DFT results

Task: estimate the DFT-r2SCAN result for Hf2MoRu (space group P4/mmm).
Answer: density of states at the Fermi energy including spin-orbit interaction 0.92 per eV per atom

Task: estimate the DFT-r2SCAN result for La2PdPtP2 (space group P-6m2).
Answer: volume per atom 21.2 Å3/atom

Q: What does DFT-r2SCAN give for Y3NiAg2In3 (space group P-62m)?
A: The R(450 nm) is 45 %, the R(550 nm) is 50 %, the R(633 nm) is 56 % and the R(650 nm) is 55 %.

Task: estimate the DFT-r2SCAN result for wurtzite AlP (space group P63mc, no. 186).
Answer: B/G ratio 1.80, longitudinal wave velocity 8.20 km s⁻¹, vt 4.63 km s⁻¹, Debye velocity 5.15 km s⁻¹, Debye temperature 559 K and minimum phonon thermal conductivity 1.3 W/m·K
Experiment gives AlP (F-43m) a Debye temperature of 687 K (300 K).

Q: What does r²SCAN+U shifted to the HSE06 gap give for Fr3CoF6 (space group P-1, no. 2)?
A: The n∞ is 1.58, the electronic contribution to the dielectric constant is 2.50, the index of refraction at 589 nm is 1.60, the Δn (long-wavelength limit) is 0.018, the birefringence at 589 nm is 0.020 and the Abbe number is 50.

Task: estimate the DFT-r2SCAN result for Sr3Ag4In2 (space group C2/m, no. 12).
Answer: elastic modulus c44 11.8 GPa, elastic modulus c55 16.3 GPa, elastic modulus c66 13.6 GPa, elastic modulus c15 -3.2 GPa, elastic modulus c25 -8.6 GPa and elastic modulus c35 -6.7 GPa

Q: What does DFT-r2SCAN give for CsZnF4 (space group C2/c, no. 15)?
A: The average electron effective mass is 2.40 m_0.

Q: What does DFT-HSE06 give for La2AgCuO2Se2 (space group P-4m2, no. 115)?
A: The theoretical min. direct gap is 2.36 eV and the theoretical band gap in the presence of spin-orbit coupling is 2.29 eV.